{"compound": "monoclinic HfO2", "space_group": "P21/c", "system": "La on Hf's site next to Zr on Hf's site, charge +2, spin 3/2, about C1 symmetry, nucleus: O with 1 O at 2.10 Å and 4 Hf at 2.20 to 2.45 Å, 8.04 Å from the atom with the most spin", "method": "PBEsol on HSE06 geometries", "Fermi contact hyperfine coupling a_iso of ¹⁷O [MHz]": -17.6, "electron–nuclear dipolar coupling constant T for ¹⁷O (A∥ = A_iso + 2T) [MHz]": -20.1, "oxygen-17 quadrupole coupling constant (QCC) [MHz]": -5.57, "N↑ − N↓ in the atom's Voronoi cell [electrons]": 0.384}
{"compound": "sapphire (aluminium oxide)", "system": "La-Zr pair (La_Al–Zr_Al), charge +2, spin 1/2, about C1 symmetry, nucleus: O with 3 Al at 1.87 to 1.94 Å, 1 O at 2.09 Å and 1 La at 2.21 Å, 2.09 Å from the atom with the most spin", "method": "hybrid DFT (HSE06)", "Fermi contact hyperfine coupling a_iso of ¹⁷O [MHz]": -76.2, "electron–nuclear dipolar coupling constant T for ¹⁷O (A∥ = A_iso + 2T) [MHz]": -62.9, "oxygen-17 quadrupole coupling constant (QCC) [MHz]": -5.51, "EFG asymmetry parameter η": 0.32, "N↑ − N↓ in the atom's Voronoi cell [electrons]": 0.365, "s-orbital spin population in the atom's PAW sphere [electrons]": 0.012}
{"compound": "monoclinic zirconium oxide", "system": "Ni-for-Zr substitution, charge -1, spin 1/2, about C1 symmetry, nucleus: O with 3 Zr at 2.13 to 2.39 Å and 1 Ni at 2.19 Å, 2.19 Å from the atom with the most spin", "method": "r²SCAN on HSE06 geometries", "remark": "in a test radical the isotropic part was over 25% off the all-electron value", "Fermi contact hyperfine coupling a_iso of ¹⁷O [MHz]": -7.03, "electron–nuclear dipolar coupling constant T for ¹⁷O (A∥ = A_iso + 2T) [MHz]": 1.76}
{"compound": "ordered Hf0.5Zr0.5O2", "space_group": "Pc, no. 7", "system": "Si-O pair (Si_Hf–O_i), polar orthorhombic phase, Hf and Zr in alternate (001) planes, charge -1, spin 1/2, about C1 symmetry, nucleus: O with 1 Si at 1.76 Å, 1 Hf at 2.18 Å and 1 Zr at 2.37 Å, 2.49 Å from the atom with the most spin", "method": "r²SCAN on HSE06 geometries", "remark": "this charge is never the stable one; in a test radical the isotropic part was over 25% off the all-electron value", "Fermi contact hyperfine coupling a_iso of ¹⁷O [MHz]": -13.7, "electron–nuclear dipolar coupling constant T for ¹⁷O (A∥ = A_iso + 2T) [MHz]": -7.51}